DFT results

Formula	Space group	Theory	Reflectivity for light of wavelength 450 nm [%]	Reflectivity for light of wavelength 550 nm [%]	Reflectivity for light of wavelength 633 nm [%]	Reflectivity for light of wavelength 650 nm [%]
orthorhombic Sr3Pd2Au3	Cmcm, No. 63	r2SCAN	41	42	48	49
hexagonal Hf4C2BiTe	P-6m2, No. 187	r2SCAN	41	51	55	55
tetragonal BaAgO2	P4/mmm, No. 123	r2SCAN	13	22	43	45
cubic ZrCoZnIn	F-43m, No. 216	r2SCAN	49	48	51	51
hexagonal LaRhCu	P-6m2, No. 187	r2SCAN	53	58	57	57
rhombohedral NaPaSe2	R-3m, No. 166	r2SCAN+rVV10	18	12	30	32
rhombohedral BaSr2Zn2Ga2	R-3m, No. 166	r2SCAN+rVV10	32	59	64	65
fluorite-type PtSn2	Fm-3m	r2SCAN	61	61	58	56
Heusler Cu2ZrIn	-	r2SCAN	41	40	50	51
CaAgAu4In2	R-3m	r2SCAN	64	68	78	79
orthorhombic Ni5Al3Ge2	Cmcm, No. 63	r2SCAN	42	44	48	49
Ni5AlP	P4/mmm	r2SCAN	56	60	64	66
hexagonal Ti2VNi12Al	P-6m2, No. 187	r2SCAN	64	66	65	66
monoclinic Sc5Se8	C2/m, No. 12	r2SCAN+rVV10	35	27	24	23
Rb	Im-3m	r2SCAN	75	83	85	85
monoclinic Y4BCl5	C2/m, No. 12	r2SCAN+rVV10	20	26	26	26